DFT results

formula; symmetry; case; method; remark; result
intermetallic Mg6AgGa2; P-62m; -; HISS; -; "single-crystal elastic constant C33 64.93 GPa; single-crystal elastic constant C44 21.95 GPa; Poisson's ratio (Voigt–Reuss–Hill average) 0.260; longitudinal acoustic velocity (polycrystalline average) 4.920 km s⁻¹; isotropic aggregate V_S 2.800 km s⁻¹; Debye temperature (elastic) 341.5 K"
MgSnP2O8; C2/m; -; r2SCAN-L; -; average electron effective mass 0.58 m_0
NpSi3; P4/mmm; +1.6% biaxial strain in the (001) plane; PBEsol; -; V/N 15.9 Å³ per atom
intermetallic Nb2WMo; P4/mmm; -; rSCAN; -; "near-Fermi-level density of states (DOS, window half-width ≈ 0.2 eV) 0.604 states/eV per atom; mean magnitude of the group velocity on the Fermi surface 7.403 10⁵ m/s"
intermetallic LaFe4Al8; I4/mmm; (001) plane strained biaxially by -1.5%; r2SCAN+rVV10; -; computed VBM–CBM gap 0.00 eV
intermetallic Pt3Pd2Cu; P-3m1; at 3 GPa; LDA; -; V/N 13.8 Å³ per atom
intermetallic Ir2Pt; P-3m1; -; r2SCAN; -; "near-Fermi-level density of states (DOS, window half-width ≈ 0.2 eV) 1.111 states/eV per atom; mean magnitude of the group velocity on the Fermi surface 4.911 10⁵ m/s; arithmetic mean of the Voigt and Reuss shear moduli 155.8 GPa; E_Hill 403.2 GPa; single-crystal elastic constant C11 554.5 GPa; single-crystal elastic constant C12 229.9 GPa"
RbAgC2; P42/mmc; -; PBEsol; -; "min. optical phonon freq. at Γ (imag. as negative) 29.82 cm⁻¹; orientationally averaged electronic relative permittivity ε_r,∞ 3.416; orientationally averaged refractive index in the long-wavelength limit 1.848; birefringence (n_e − n_o) -0.212"
V4Se7S; P3m1; FM spin arrangement; r2SCAN+D3(BJ); -; "a 6.793 angstrom; c 5.961 angstrom; mass density 5.497 g/cm^3; mean nearest-neighbor separation 2.410 angstrom"
NaLaNiCuAs2; P-6m2; +1.6% biaxial strain in the (0001) plane; PET-OMat-S (machine-learned potential); -; V/N 20.9 Å³ per atom
MgBe3SeTe3; R3m; -; B1WC; -; computed VBM–CBM gap 2.85 eV
intermetallic Sc4Pd5In; P4/mmm; -; HSE06; -; near-Fermi-level density of states (DOS, window half-width ≈ 0.2 eV) 0.492 states/eV per atom
Cd2SnGeSb4; Ama2; -; MACE-MPA-0 (machine-learned potential); without LO-TO splitting; maximum zone-center phonon frequency (no LO-TO splitting) 179 cm⁻¹
YHfZr6Cu4; I4mm; -; HSEsol; -; V/N 19.4 Å³ per atom
magnesium cadmium sulfide MgCd2S3; P3m1; -; PBEsol; without LO-TO splitting; maximum zone-center phonon frequency (no LO-TO splitting) 355 cm⁻¹
ErOH; F-43m; -; PBEsol; -; computed VBM–CBM gap 0.00 eV
intermetallic Hf4FeIr3; I4/mmm; -; HSE06; doubtful; V/N 17.2 Å³ per atom
Pb6Mg2TeSSe6; I4mm; fixed Pb6Cd2TeSSe6 cell; r2SCAN; -; "mean nearest-neighbor separation 2.871 angstrom; ⟨d⟩ from the Mg site to its 6 NNs 2.963 angstrom"
KGeBiI6; P312; -; PET-OMat-S+D3(BJ) (machine-learned potential); without LO-TO splitting; maximum zone-center phonon frequency (no LO-TO splitting) 146 cm⁻¹
Al7PSb6; I-4m2; +1% axial strain in the [100] direction; HSE06; -; "computed lowest direct bandgap 1.387 eV; strain energy E_s 0.768 meV/atom; applied uniaxial stress (σ > 0 for tension) 0.895 GPa"
scandium gallium niobium oxide ScGaNb2O8; P-1; (010) plane strained biaxially by +1.5%; r2SCAN0; -; computed lowest direct bandgap 5.922 eV
cesium lead chloride Cs2PbCl4; C2/m; -; PET-OMat-S (machine-learned potential); -; B_0 11 GPa
Sn2Ge5Te7; R-3m; -; PBEsol; -; V/N 27.2 Å³ per atom
L1₁-ordered PtCu; -; (10-10) plane strained biaxially by +0.8%; PBEsol; -; "near-Fermi-level density of states (DOS, window half-width ≈ 0.2 eV) 0.422 states/eV per atom; mean magnitude of the group velocity on the Fermi surface 7.449 10⁵ m/s; strain energy E_s 1.851 meV/atom; average in-plane stress (σ_xx + σ_yy)/2 (tensile > 0) 2.920 GPa"